First-principles data

MgZnO2 (Pmc21) with Ce on 6.25% of the Mg sites (1.3×10²¹ cm⁻³), ordered alloy, periodic array of neutral dopants, at the undoped r2SCAN lattice, no spin-orbit coupling / TASK on r2SCAN geometries (remark: not checked against measurements) / retained spectral weight (unfolded band, Fermi surface): 74 % / fraction of the band's weight on cerium at the Fermi surface: 24 % / band weight on replaced host atom (undoped, at FS): 0.5 %
monoclinic HfO2, complex of S replacing O and the H interstitial, charge 0, spin 1/2, on the O site with 3 Hf at a mean 2.08 Å, about C1 symmetry, nucleus: O with 3 Hf at 2.05 to 2.11 Å and 1 H at 2.31 Å, 2.31 Å from the atom with the most spin / HSE06 (remark: this charge is never the stable one) / ¹⁷O principal hyperfine coupling constant (smallest in magnitude): -2.03 MHz / intermediate-magnitude principal value of the ¹⁷O hyperfine tensor: -2.48 MHz / ¹⁷O principal hyperfine coupling constant (largest in magnitude): -10.9 MHz / core-polarization contribution to the ¹⁷O isotropic hyperfine coupling constant: 1.98 MHz
glassy Ga2O3, O atom (bonded to 3 Ga; 2.73 Å from the defect) at an O vacancy (charge +2; the missing O was bonded to 3 Ga; nearest metals Ga at 1.9 Å, Ga at 1.9 Å, Ga at 2.0 Å, Ga at 3.1 Å and Ga at 3.2 Å) / r2SCAN (remark: not checked against measurements; a learned potential made the glass; without the cell's charged background, about 0.2 eV higher per unit of positive charge; with the core hole its sign may differ) / initial-state O 1s core-level shift (CLS) from the mean O binding energy in the defect-free film: 0.57 eV / defect-induced initial-state shift in the O 1s binding energy of the same atom: 0.17 eV
clean (110) surface of rutile-phase GeO2 following HCl adsorption to a coverage of 2.8 molecules/nm², cell area 1.07 nm² / r2SCAN+rVV10 (remark: sensitive to the slab's thickness) / average Bader charge on added H atoms coordinated to 1 O: 0.64 e / average H–O distance for added H with 1 bonded O neighbours: 0.985 angstrom
wurtzite AlN, Na replacing Al, μ_tot(q = -1) = 1 μB, μ_tot(q = -2) = 0 μB / DD-r2SCAN (remark: such values missed their lab check) / FWHM at 0 K of the luminescence from electron capture by a centre of charge -1: 0.60 eV / free-to-bound emission linewidth at 0 K (hole capture in charge state -2): 0.52 eV
zinc-blende SiGe, complex of P replacing Ge and a vacant Si site, atomically ordered alloy, net magnetization 2 μB/cell (q = -1), 1 μB/cell (q = -2) / DD-r2SCAN (remark: the spin is unsure) / (1-/2-) CTL above the VBM: 0.86 eV / (1-/2-) CTL below the CBM: 0.24 eV
trigonal Pd2Al3 (P-3m1), freestanding 3.1 nm thick membrane with (0001) surface orientation, made, atomic layers: 30, termination: Al on Pd (both faces), unrelaxed first interlayer spacing: 1.02 Å, temperature: 300 K, current direction: [1-100] / r2SCAN (remark: not checked against measurements) / ballistic conductance normalised to width: 21.0 G₀/nm / ballistic conductance per unit area: 0.525 ×10¹⁵ S/m² / (G_bal/A)/(G_bal/A)_bulk: 0.958 / ratio of electrical conductivity to that of the bulk for a common constant relaxation time: 0.906
surface step Ir(CH2CHCH2)* → Ir* + CH2CHCH2* on the Si-terminated (011) facet of IrSi (axis convention b < a < c) at 15.3 Si/nm² precoverage, A = 1.57 nm² / harmonic transition-state theory on rev-vdW-DF2 (remark: this method missed its lab check on clean surfaces' barriers; the surface itself rearranges; an adsorbed state may be short-lived; the layer is metastable; no saddle was found on the path) / log10(k1/s⁻¹), forward step, T = 200 °C: 8.1 / log10(k1/s⁻¹), forward step, T = 300 °C: 9.3 / log10(k1/s⁻¹), forward step, T = 400 °C: 9.9 / log10 of the reverse rate coefficient in s⁻¹ per surface site at 300 °C, for unit coverages of the reacting species: 13.0
the gas-phase protolysis W(OH)3Cl2 + H2O → W(OH)4Cl + HCl / ωB97X-D3(BJ) / length of the first reactant's tungsten–chlorine bond undergoing reaction: 2.28 angstrom / MBO of the reacting W–Cl bond in reactant 1: 1.09 / Hirshfeld charge of W in the first reactant: 0.72 e / separation between the H and O atoms of the second reactant's reacting bond: 0.96 angstrom / Mayer bond order of the reacting H-O bond in the second reactant: 1.00
HfO2:Sc (Pca2₁, 12.5% cation-site substitution, 3.12% of O sites vacant for charge balance), lattice-matched to the polar phase's (001) plane under -2% biaxial strain, own minimum-energy orientation, cation disorder from a single Hf28Sc4O62 SQS / HSE06 on r2SCAN+rVV10 geometries (remark: not checked against measurements) / highest occupied electronic level measured from that of the polar Pca2_1 film, with energies lined up at the anions: -0.10 eV / ΔEC relative to the polar Pca21 film (aligned at the anions): -0.09 eV
cubic W (Pm-3n), Br interstitial, in equilibrium with HBr and H2 at 1 bar each, compound phases excluded / r2SCAN (remark: not checked against measurements) / log₁₀ ceq (dissolved Br atoms per host atom, T = 100 °C): -137.9 / log₁₀ ceq (dissolved Br atoms per host atom, T = 400 °C): -79.0 / log₁₀ ceq (dissolved Br atoms per host atom, T = 800 °C): -51.7
a shorted capacitor of wurtzite Al0.67Sc0.33N (0001) between Ru(0001) electrodes, 8 cation planes thick, ordered alloy with zigzag chains of the rarer cation, hcp Ru strained to fit the film, abrupt single-domain model, with 1/3 N removed for each outermost cation at its top interface, at the bottom electrode / PBEsol on r2SCAN+rVV10 geometries (remark: the same calculation in r2SCAN+rVV10 missed its lab check; includes any change in the interface's bonding) / ferroelectric modulation of the electron barrier height (polarisation away from minus towards the electrode): -0.38 eV